Computed values

[r2SCAN] Ba2MgSn (space group Fm-3m): shear modulus = 15.3 GPa, Young's modulus E = 37.9 GPa, Poisson's ratio ν = 0.24, mass per unit volume = 4.44 g/cm3, hydrostatic bulk modulus = 23.9 GPa, elastic anisotropy index Aᵁ = 1.3
[r2SCAN] tetragonal Co6GeSi (space group P4/mmm, tetragonal): saturation magnetization = 1.31 T, spin polarization at the Fermi level = -50 %
[r2SCAN] Ni5GeB (space group P4/mmm): B 2p electron count per atom (filled states) = 2.9, DOS-weighted average of E − EF over occupied B 2p states = -4.13 eV
[r²SCAN+rVV10 shifted to the HSE06 gap] cubic ThCs2At6 (space group Fm-3m, cubic): n∞ = 2.12, electronic part of the relative permittivity (εel) = 4.50, refractive index at 589 nm = 2.24, Abbe value = 11, lowest photon energy with direct absorption coefficient α_dir ≥ 1 μm⁻¹ = 3.54 eV, calculated onset–gap separation (E_onset − E_gap) = 0.22 eV
[r2SCAN] tetragonal Zn4Ni5Mg (space group P4/mmm, tetragonal): volume-normalised absorption cross-section of a small spherical particle in water over 400–700 nm = 26 μm²/μm³, volume-normalised absorption cross-section of a small spherical particle in water over 700–1350 nm = 5.1 μm²/μm³
[r2SCAN] orthorhombic CuMgY (space group Pnma, orthorhombic): partial DOS of Y 4d states at EF per eV and Y atom = 1.12, partial DOS of Cu 3d states at EF per eV and Cu atom = 0.088
[r2SCAN] tetragonal GaAgV (space group P4/nmm, tetragonal): EFG Vzz (Ga) = -1.62 ×10²¹ V/m², gallium electric field gradient (EFG) asymmetry parameter = 0.00, magnitude of CQ(Ga) = 6.72 MHz, highest ν_NQR(Ga) = 3.36 MHz
[r²SCAN+rVV10] orthorhombic La4SbS3 (space group Pmmm, orthorhombic): partial DOS of La 5d states at EF per eV and La atom = 0.74, partial DOS of La 4f states at EF per eV and La atom = 0.17, partial DOS of Sb 5s states at EF per eV and Sb atom = 0.003, partial DOS of Sb 5p states at EF per eV and Sb atom = 0.12, partial DOS of S 3p states at EF per eV and S atom = 0.057
[r2SCAN] monoclinic CaYO4 (space group Cm, monoclinic): elastic stiffness constant C46 = 10.0 GPa
[r²SCAN+rVV10] orthorhombic MnCa2Se3 (space group Cmcm, orthorhombic): magnetic moment = 0.00 μB/atom
[r2SCAN] monoclinic TaCuF6 (space group C2/m, monoclinic): non-SOC r2SCAN band gap = 1.77 eV
[r2SCAN] YSc2Ni4Ge4 (space group Immm): ρλ figure of merit along the worst transport axis = 39.8 ×10⁻¹⁶ Ω m²
[r2SCAN] rhombohedral Pt3Sc4 (space group R-3m, rhombohedral): volume-normalised absorption cross-section of a small spherical particle in water over 400–700 nm = 24 μm²/μm³, volume-normalised absorption cross-section of a small spherical particle in water over 700–1350 nm = 5.1 μm²/μm³
[r²SCAN+rVV10] KI2Br6 (space group C2/c): mean atomic volume = 36.8 Å³/atom
[r2SCAN] orthorhombic BiSnIn4 (space group Pmmn, orthorhombic): mean atomic volume = 27.9 Å³/atom
[r2SCAN] tetragonal CuMg4Li3 (space group P4/mmm, tetragonal): mean atomic volume = 18.7 Å³/atom
[r2SCAN] orthorhombic Ga2AgSr2 (space group Amm2, orthorhombic): EFG Vzz (Ag) = 15.1 ×10²¹ V/m², silver electric field gradient (EFG) asymmetry parameter = 0.09
[r²SCAN+rVV10] monoclinic CdTlCsSe2 (space group C2/m, monoclinic): EFG Vzz (Cd) = -3.81 ×10²¹ V/m², cadmium electric field gradient (EFG) asymmetry parameter = 0.97
[r²SCAN+rVV10] monoclinic SiN2H4F2 (space group C2/m, monoclinic): hole effective mass along the b axis = 0.44 m_0
[r²SCAN+U] monoclinic Sr3Cu3P4O16 (space group P21/c, monoclinic): Cu 3d electron count per atom (filled states) = 9.2, centroid of the occupied Cu 3d PDOS (E_VBM = 0) = -3.35 eV, P 3p electron count per atom (filled states) = 1.0, centroid of the occupied P 3p PDOS (E_VBM = 0) = -5.09 eV, O 2p electron count per atom (filled states) = 5.1, centroid of the occupied O 2p PDOS (E_VBM = 0) = -2.93 eV
[r²SCAN shifted to the HSE06 gap] triclinic Zn3Li10Ge4O16 (space group P1, triclinic): n∞ = 1.69, electronic part of the relative permittivity (εel) = 2.85, refractive index at 589 nm = 1.71, optical anisotropy Δn in the long-wavelength limit = 0.017, birefringence (λ = 589 nm) = 0.018, Abbe value = 48
[r2SCAN] orthorhombic AlPd2MgSr2 (space group Ibam, orthorhombic): EFG Vzz (Al) = -0.32 ×10²¹ V/m², aluminum electric field gradient (EFG) asymmetry parameter = 0.32, magnitude of CQ(Al) = 1.14 MHz, highest ν_NQR(Al) = 0.335 MHz
[r2SCAN] tetragonal Cr12Al2Zn3Se24 (space group I-4m2, tetragonal): mh* (ab plane) = 5.0 m_0, mh* (∥ c) = 18 m_0
[HSE06] monoclinic PaNa3Ge2S6 (space group C2/m, monoclinic): calculated smallest valence-to-conduction band separation at the same k-point = 2.35 eV, calculated band gap including spin-orbit coupling = 2.14 eV, calculated smallest same-k valence-to-conduction gap with SOC = 2.22 eV
[r2SCAN] rhombohedral Sn2AuP (space group R-3m, rhombohedral): imaginary part of the interband dielectric function at 3 eV = 12, imaginary part of the interband dielectric function at 5 eV = 4.7
[r2SCAN] monoclinic SnRh2As (space group P21/c, monoclinic), 119Sn Mössbauer resonance: Sn isomer shift δ (vs. CaSnO3 or SnO2) = 1.73 mm/s, electric quadrupole splitting at the tin nucleus = -1.07 mm/s, EFG Vzz (Sn) = 11.9 ×10²¹ V/m², tin electric field gradient (EFG) asymmetry parameter = 0.74
[r²SCAN+rVV10] monoclinic C8H7ClO2Ru (space group P21/c, monoclinic): magnitude of CQ(Cl) = 41.4 MHz, highest ν_NQR(Cl) = 20.7 MHz
[r2SCAN] Y4SnGeC (space group Cmcm): EFG Vzz (Sn) = -8.20 ×10²¹ V/m², tin electric field gradient (EFG) asymmetry parameter = 0.01, EFG Vzz (Ge) = -5.63 ×10²¹ V/m², germanium electric field gradient (EFG) asymmetry parameter = 0.05, magnitude of CQ(Ge) = 26.7 MHz, highest ν_NQR(Ge) = 4.44 MHz
[r²SCAN+rVV10 shifted to the HSE06 gap] SrCaMgAsP (space group Cmc21): n∞ = 2.72, electronic part of the relative permittivity (εel) = 7.37, refractive index at 589 nm = 3.13, optical anisotropy Δn in the long-wavelength limit = 0.020, birefringence (λ = 589 nm) = 0.019, lowest photon energy with direct absorption coefficient α_dir ≥ 1 μm⁻¹ = 2.15 eV
[r²SCAN+rVV10] SrLaAgTe2S (space group Cmcm): DOS effective mass md* of the conduction band = 0.66 m_0, CB effective density of states at 300 K = 1.3e+19 cm⁻³, energy separation to the next conduction band = 0.33 eV, effective mass of a hole (m*h) = 0.77 m_0, hole DOS mass mdh = 0.72 m_0, Nv at 300 K = 1.5e+19 cm⁻³
[r²SCAN+rVV10] orthorhombic PtBa3S2 (space group Immm, orthorhombic): elastic stiffness constant C44 = 17.4 GPa, elastic stiffness constant C55 = 42.0 GPa, elastic stiffness constant C66 = 16.8 GPa
[r2SCAN] tetragonal InPd2Lu2 (space group P4/mbm, tetragonal): average Lu Bader charge = 1.63 e, average Pd Bader charge = -1.41 e, average In Bader charge = -0.45 e